Simulation summary

La$_{3}$CuAu$_{3}$ (Imm2) by r2SCAN meta-GGA (remark: metallic, and in good metals electrons carry most of the heat) → Pugh's ratio B/G 5.19, longitudinal wave velocity 2.98 km s⁻¹, v$_{t}$ 1.16 km s⁻¹, average sound velocity 1.32 km s⁻¹, Debye temp. 133 K, lower limit of lattice thermal conductivity 0.34 W/mK